A (100)-oriented surface of ThPd2Si2 [I4/mmm, #139] (6.3 Å thick film) was studied in PET-OMat-S (machine-learned potential), where its surface energy per unit area equals 1.48 J/m^2. Within DFT (PBEsol), the (001) surface of VW2Si6 [Immm] (4.8 Å film) is found to have a surface energy per unit area of 2.98 J/m^2. Within DFT-LDA, a (11-20)-oriented surface of calcium subnitride (Ca2N) [R-3m, #166] (10.7 Å thick film) (remark: doubtful: it includes the strain energy of another functional's geometry) is found to have a surface energy per unit area of 0.94 J/m^2. The (110) surface of β-Y2Si2O7 [C2/m] (16.1 Å film) was studied in DFT (PBEsol), where its surface energy per unit area equals 1.04 J/m^2. Within DFT-LDA, the (010) surface of NiZnS4 [P21/c] (11.4 Å film) is found to have a surface energy per unit area of 0.56 J/m^2. The (001) surface of rock-salt InN [Fm-3m] (7.0 Å film) was studied in WC (remark: doubtful: it includes the strain energy of another functional's geometry), where its surface energy per unit area equals 0.93 J/m^2. Within WC, a (010)-oriented surface of SnGeSTe [Cm, #8] (4.2 Å thick film) (remark: doubtful: it includes the strain energy of another functional's geometry) is found to have a surface energy per unit area of 0.27 J/m^2. Within DFT (PBEsol), a (100)-oriented surface of FeTeSe [Pmn21, #31] (3.8 Å thick film) (remark: doubtful: it includes the strain energy of another functional's geometry) is found to have a surface energy per unit area of 0.93 J/m^2. A (11-20)-oriented surface of MgZnO2 [R-3m, #166] (4.5 Å thick film) was studied in MACE-MPA-0 (machine-learned potential), where its surface energy per unit area equals 1.79 J/m^2. Within DFT (PBEsol), the (110) surface of TaAs [I41md] (6.1 Å film) is found to have a surface energy per unit area of 2.15 J/m^2. Within Stillinger-Weber (force field), a (11-20)-oriented surface of HgCd2S2Se [P3m1, #156] (8.5 Å thick film) is found to have a surface energy per unit area of 0.77 J/m^2. Within SevenNet-l3i5 (machine-learned potential), a (11-20)-oriented surface of GaVC2 [P3m1, #156] (5.1 Å thick film) is found to have a surface energy per unit area of 1.45 J/m^2. Within PET-MAD-S 1.6 (machine-learned potential), a (11-20)-oriented surface of strontium nitride fluoride (Sr2NF) [R-3m, #166] (5.7 Å thick film) is found to have a surface energy per unit area of 1.15 J/m^2. Within PW91, the (100) surface of In2GaAs3 [Imm2] (8.4 Å film) (remark: doubtful: it includes the strain energy of another functional's geometry) is found to have a surface energy per unit area of 0.46 J/m^2. Within DFT (PBE), a (11-20)-oriented surface of Ga2AlAs2Sb [P3m1, #156] (4.2 Å thick film) is found to have a surface energy per unit area of 0.42 J/m^2. Within r2SCAN meta-GGA, a (110)-oriented surface of GaSnTe2 [P4/mmm, #123] (6.1 Å thick film) is found to have a surface energy per unit area of 0.14 J/m^2. The (111) surface of Mo [Im-3m] (3.6 Å film) was studied in DFT-LDA (remark: doubtful: it includes the strain energy of another functional's geometry), where its surface energy per unit area equals 3.48 J/m^2. Measurements on Mo (Im-3m) find a mean surface energy of 1.96 J/m² (at melting point). Within DFT (PBE), a (100)-oriented surface of TiIrO4 [I-4m2, #119] (7.7 Å thick film) is found to have a surface energy per unit area of 0.58 J/m^2. Within r2SCAN meta-GGA, the (001) surface of rutile ZnF2 [P42/mnm] (7.8 Å film) is found to have a surface energy per unit area of 0.88 J/m^2. A (010)-oriented surface of TaNbAsP [Imm2, #44] (6.8 Å thick film) was studied in r2SCAN meta-GGA, where its surface energy per unit area equals 2.56 J/m^2. A (010)-oriented surface of PdNiGe2 [Pmc21, #26] (18.0 Å thick film) was studied in r2SCAN meta-GGA, where its surface energy per unit area equals 1.56 J/m^2. A (10-10)-oriented surface of Hf3Sb2S3 [P-62m, #189] (12.5 Å thick film) was studied in DFT (PBE) (remark: doubtful: it includes the strain energy of another functional's geometry), where its surface energy per unit area equals 1.04 J/m^2. Within DFT (PBE), a (010)-oriented surface of MoAl2 [Cmmm, #65] (18.2 Å thick film) is found to have a surface energy per unit area of 1.83 J/m^2. The (010) surface of ScCoSi [Pnma] (5.9 Å film) was studied in MACE-MPA-0 (machine-learned potential), where its surface energy per unit area equals 1.97 J/m^2. A (010)-oriented surface of β-disilver telluride (8.8 Å thick film) was studied in r2SCAN meta-GGA (remark: doubtful: it includes the strain energy of another functional's geometry), where its surface energy per unit area equals 0.28 J/m^2. Within MACE-MPA-0 (machine-learned potential), the (10-10) surface of Cu2Al3 [P-3m1] (10.8 Å film) is found to have a surface energy per unit area of 1.30 J/m^2. The (010) surface of AlTaO4 [Pbcn] (16.9 Å film) was studied in DFT (PBE) (remark: doubtful: it includes the strain energy of another functional's geometry), where its surface energy per unit area equals 1.20 J/m^2. A (010)-oriented surface of TaNbN2 [Pmc21, #26] (17.2 Å thick film) was studied in PET-OMAD-S (machine-learned potential), where its surface energy per unit area equals 1.13 J/m^2. Within DFT (PBEsol), a (100)-oriented surface of LaRuSi3 [I4mm, #107] (8.5 Å thick film) (remark: doubtful: it includes the strain energy of another functional's geometry) is found to have a surface energy per unit area of 1.49 J/m^2. Within DFT-LDA, a (100)-oriented surface of PtNiSi2 [Pmn21, #31] (7.0 Å thick film) (remark: doubtful: it includes the strain energy of another functional's geometry) is found to have a surface energy per unit area of 2.11 J/m^2. Within r2SCAN meta-GGA, the (11-20) surface of HfZrC2 [P-6m2] (6.7 Å film) is found to have a surface energy per unit area of 3.34 J/m^2. A (100)-oriented surface of Pd2Ni3 [C2/m, #12] (7.4 Å thick film) was studied in DFT (PBE), where its surface energy per unit area equals 1.82 J/m^2.